1. Be2SnO4 (space group No. 148): r2SCAN meta-GGA K_0 146 GPa
2. LuTi5Pt5AuGe6 (space group Cm): r2SCAN meta-GGA K_0 152 GPa
3. CuTiSe2 (space group No. 11): r2SCAN meta-GGA K_0 56 GPa
4. Rb2Pd3Se4 (space group No. 69): r2SCAN meta-GGA K_0 22 GPa
5. NaLi3Mo6Se8 (space group No. 148): r2SCAN meta-GGA K_0 58 GPa
6. CsPt3Ga4 (space group P4/mmm): r2SCAN+rVV10 K_0 38 GPa
7. B1 MgTe: r2SCAN+rVV10 K_0 52 GPa
8. ScTa4C4 (space group I4/m): r2SCAN meta-GGA K_0 246 GPa
9. RbNaCa2I6 (space group No. 162): r2SCAN+rVV10 K_0 11 GPa
10. CuCrO4 (space group No. 63): r2SCAN+U+rVV10 K_0 87 GPa
11. KSr2Hf2TiON5 (space group No. 129): r2SCAN meta-GGA K_0 107 GPa
12. ZnRe2N4 (space group No. 57): r2SCAN meta-GGA K_0 218 GPa
13. AuCu3-type LaPd3: r2SCAN meta-GGA K_0 119 GPa
14. W7Tc5Zn2Si22 (space group No. 65): DFT (PBEsol) K_0 228 GPa
15. Ta2W3Au2 (space group No. 139): DFT (PBEsol) K_0 258 GPa
16. La3Pd3O11 (space group No. 201): r2SCAN meta-GGA K_0 154 GPa
17. In2Ga3AlAs6 (space group No. 1): r2SCAN+rVV10 K_0 70 GPa
18. Sc2NiAl8 (space group No. 123): r2SCAN meta-GGA K_0 101 GPa
19. CdSe (space group No. 152): r2SCAN+rVV10 K_0 18 GPa; vs measured: CdSe (P63mc): bulk modulus = 55 GPa
20. La5Al4Br4 (space group No. 140): r2SCAN+rVV10 K_0 53 GPa
21. PaCo2Zn (space group Fm-3m): r2SCAN meta-GGA K_0 135 GPa
22. SmAgS2 (space group No. 62): r2SCAN meta-GGA K_0 60 GPa
23. SrRuSi2 (space group No. 63): r2SCAN meta-GGA K_0 86 GPa
24. SrCa3Y2Hf8Cu3Te6 (space group No. 139): r2SCAN meta-GGA K_0 64 GPa